DFT results

- C6H5I2N (space group #19), +1% biaxial strain parallel to (010): r²SCAN+D3(BJ)-ATM hole mass (harmonic mean over directions) 3.889 m_e, energy relative to the unstrained cell 0.053 meV/atom, mean in-plane stress, positive in tension 0.074 GPa
- CoNi12Au3 (space group P4/mmm): DFT-PBEsol volume 12 Å³ per atom
- KIn6 (space group #221): N12 density of states within about 0.2 eV of the Fermi level 0.434 states/eV per atom, elastic constant C11 45.41 GPa, elastic constant C12 3.74 GPa, elastic constant C44 -2.44 GPa
- VIrSe4 (space group #12): rev-vdW-DF2 density of states within about 0.2 eV of the Fermi level 0.907 states/eV per atom, spin polarisation near the Fermi level 35.71 %, largest spin moment on one atom 1.045 μB
- VW3S7Te (space group P3m1): r²SCAN+D3(BJ) volume 19 Å³ per atom
- Ti3Ni13 (space group P-6m2): SOGGA density of states within about 0.4 eV of the Fermi level 1.084 states/eV per atom, spin polarisation near the Fermi level -21.77 %, largest spin moment on one atom 0.609 μB
- GaInPAs (space group #17): DFT-r2SCAN energy relative to the Pmm2 order -0.104 meV/atom
- SnC2N2Se2 (space group P-1), on the lattice of SnC2N2S2: rev-vdW-DF2 mean electron effective mass 0.87 electron masses
- K2MnFCl4 (space group #123): DFT-r2SCAN formation energy -2.1 eV per atom
- UFeGa5 (space group #123): PBEsol+SOC net magnetic moment 0.1 μB per atom
- AlInBi4Se8 (space group #10), +2% strain along the [100] axis, no transverse cell relaxation: DFT-r2SCAN density of states within about 0.4 eV of the Fermi level 0.362 states/eV per atom, energy relative to the unstrained cell 1.817 meV/atom, uniaxial stress, positive in tension 0.897 GPa
- Sr3Cd2O5 (space group #71): MACE-MPA-0 (machine-learned potential) lowest optical phonon at the zone centre (negative if imaginary) -110.9 cm⁻¹